diamond(100)-(2×1) with each dimer atom capped by one H, etch step (*C)2(*CH)CH + CH3(g) → (*C)2(*CH)C• + CH4(g) (CH3• taking H), lateral cell size: 1.01 nm²; transition-state theory on r²SCAN+rVV10 (remark: this method missed its lab check on barriers; semilocal DFT tends to lower or remove radicals' barriers); log10 of the rate of crossing the barrier in s⁻¹ (from the gas at 1 Torr, per free site, 25 °C): -0.9; log10 of the rate of crossing the barrier in s⁻¹ (from the gas at 1 Torr, per free site, 250 °C): 1.1; log10 of the rate of crossing the barrier in s⁻¹ (from the gas at 1 Torr, per free site, 600 °C): 2.3; log10 of the rate constant of crossing the barrier in s⁻¹ (from the adsorbed state, 25 °C): 5.1